First-principles data

In2GaAlP4 (P3m1) was studied in r2SCAN, where its volume equals 23.0 Å³/atom.